First-principles data

Task: estimate the optB88-vdW//rev-vdW-DF2 result for the reaction BHF2* → BHF* + F* on Mo(111) (remark: not checked against measurements).
Answer: reaction energy with each species adsorbed separately -0.22 eV

Task: estimate the ωB97M(2) with measured sublimation enthalpies and rev-vdW-DF2's formation energy of the solid result for the reaction MoH2Cp2(g) + 2 SiHCl3(g) + 2 H2(g) → MoSi2(s) + 2 CpH(g) + 6 HCl(g) (remark: the same calculation in ωB97M-V missed its lab check).
Answer: enthalpy of reaction at 298 K 3.26 eV

Task: estimate the HSE06 + one-dimensional multiphonon theory result for N_{Si} in diamond cubic Si (net spin 1 μB at charge 0 and 0 μB at charge -1) (remark: from an extrapolated curve; other routes probably dominate; such values missed their lab check badly, and real capture can be far faster).
Answer: σp(T = 300 K) for direct multiphonon capture of a hole at a defect of charge -1 3.8e-18 cm², σp(T = 150 K) for direct multiphonon capture of a hole at a defect of charge -1 8.9e-20 cm², σp(T = 450 K) for direct multiphonon capture of a hole at a defect of charge -1 3.3e-17 cm², hole trapping coefficient at 300 K via direct multiphonon emission, trap charge state -1 prior to capture 5.9e-11 cm³/s and thermal activation energy of σp near 300 K, hole capture by the defect in charge state -1 0.15 eV

Q: What does r2SCAN give for an O atom (bonded to 4 In; 3.08 Å from the defect) at an O vacancy (charge 0; the missing O was bonded to 4 In; nearest metals In at 1.6 Å, In at 1.8 Å, In at 2.2 Å, In at 2.5 Å and In at 3.6 Å) in am-In2O3 (remark: such values missed their lab check; a learned potential made the glass)?
A: The ¹⁷O NMR quadrupolar coupling parameter C_Q is -2.43 MHz and the asymmetry parameter of the nuclear quadrupole interaction is 0.84.

Task: estimate the r2SCAN + T-matrix and Boltzmann transport result for Zn_{Ga} in monoclinic Ga2O3 (tetrahedral Ga site, charge -1, no free-carrier scattering, 1e20 defects/cm³, averaged over directions) (remark: this method missed its lab check on dopants that give free carriers; the defect's scattering is probably a little low).
Answer: kL (T = 200 K) 29.2 W/mK, kL (T = 400 K) 12.9 W/mK and kL (T = 600 K) 8.38 W/mK

Q: What does r2SCAN give for Th at the Ir(111)/TiN(111) coincidence interface with Ti-terminated TiN (one solute atom per 1.02 nm², matched at 16:13 surface cells, rotated by 13.9°, TiN strained by 0.8% and 0.8%) (remark: not checked against measurements; an idealized interface, with no sites tried inside the TiN)?
A: The segregation energy at the most stable site, relative to a substitutional site in bulk Ir (negative = favorable segregation) is -0.70 eV.

Q: What does PBEsol give for interstitial N in a stack of amorphous HfO2 between W(110) electrodes with 6.2 more O per nm² (1.3 Å from the electrode's outer plane at interface 1, 8.8×10¹³ per cm²) (remark: one site in one model; includes a wider rearrangement of the stack; not checked against measurements)?
A: The formation energy with EF at the electrode Fermi level, relative to N2 molecules is -1.99 eV.

Task: estimate the B2GP-PLYP-D3(BJ)//ωB97X-D3(BJ) result for gas-phase negative ion formation via e⁻ + SiFBrI → SiBrI⁻ + F (remark: not checked against measurements).
Answer: 0 K thermochemical threshold energy 3.08 eV

Q: What does B2GP-PLYP-D3(BJ)//ωB97X-D3(BJ) give for gaseous SiF(OMe)3 (name: fluorotrimethoxysilane) (remark: not checked against measurements)?
A: The vertical ionization energy is 11.18 eV and the adiabatic ionisation energy is 10.11 eV.

Q: What does LAK on r2SCAN geometries give for a Ga atom (bonded to 4 O; 3.30 Å from the defect) at interstitial H (charge -1; as a hydroxyl; nearest metals Zn at 2.5 Å, In at 2.6 Å, Zn at 2.6 Å, Zn at 2.9 Å and Zn at 3.0 Å) in amorphous In-Ga-Zn oxide (In:Ga:Zn = 1:1:2) (remark: such values missed their lab check; a learned potential made the glass; it may ionize in a larger cell; metals trap two of the electrons, and in HSE06 such forms are almost never as stable as charge +1; includes a lasting rearrangement of the glass)?
A: The ⁷¹Ga quadrupole coupling constant (C_Q) is 8.7 MHz.

Q: What does B3LYP-D4/C-PCM give for the reaction of H3PO4 with the SiF2O(SiH2O)2 ring (a cluster representing strained SiO2) in water that breaks the Si–O bond of SiF2-O (3 further explicit waters, etchant at 1 mol/L, associative path) (remark: this method missed its lab check)?
A: The free energy rise between the two structures that determine the ωB97M-V barrier (25 °C) is 33.0 kJ mol⁻¹.

Task: estimate the HSE06 ΔSCF on r2SCAN geometries result for Te_{Ge} in Ge-I (at the measured lattice, charge +2, atom: Ge with 3 Ge at 2.45 Å and 1 Te at 2.71 Å, 2.7 Å from the defect) (remark: such values missed their lab check; one k-point can split like atoms by about 0.3 eV).
Answer: Ge 2p core-electron binding energy shift (ΔCEBE) relative to the pristine lattice 0.98 eV

Task: estimate the PBEsol on HSE06 geometries result for Cu_{Ga} in alpha-GaN (charge +1, spin 3/2, about C3v symmetry, nucleus: Cu with 4 N at 1.96 Å, part of the defect and with the most spin) (remark: not checked against measurements).
Answer: ⁶³Cu quadrupole coupling constant CQ -2.46 MHz

Q: What does transition-state theory on optB88-vdW//r2SCAN+rVV10 give for MoO2Br2 adsorbed on a full inhibitor layer of bis(dimethylamino)dimethylsilane (bound by SiMe2(NMe2)2 + H* → SiC4H12N* + C2H7N; 2.1 per nm²) on amorphous SiO2 with 4.1 OH/nm² (1.45 nm² cell) (remark: not checked against measurements; one patch of a glass that a learned potential made; the slab has a lower form; with estimated vibrations)?
A: The kB T² d ln k_des/dT for molecular desorption at 400 °C is 0.82 eV, the 250 °C rate constant for desorption as the intact molecule, as log10(k/s⁻¹) is 10.2, the 400 °C rate constant for desorption as the intact molecule, as log10(k/s⁻¹) is 12.0 and the 550 °C rate constant for desorption as the intact molecule, as log10(k/s⁻¹) is 13.1.

Q: What does LAK on r2SCAN geometries give for an In atom (bonded to 5 O; 3.92 Å from the defect) at an O vacancy holding two H (charge 0; as two H on metals; the missing O was bonded to 3 In and 1 Ga; nearest metals In at 2.2 Å, In at 2.2 Å, In at 2.2 Å, Ga at 2.3 Å and In at 3.1 Å) in amorphous 4:1:1 indium-gallium-zinc oxide (remark: such values missed their lab check, which had only other elements; a learned potential made the glass)?
A: The ¹¹⁵In quadrupole coupling C_Q (eQV_zz/h) is -74 MHz.

Task: estimate the RPBE result for the Σ3 (111)[1-10] symmetric tilt CSL boundary in CsCl-type RuAl with Ru substituted by Co (one solute atom per 0.62 nm²) (remark: not checked against measurements; the fracture surfaces are metastable).
Answer: solute-induced change in the work of separation per solute atom in the Rice-Wang model, lowest-energy site on either fracture surface (negative = embrittling) -0.51 eV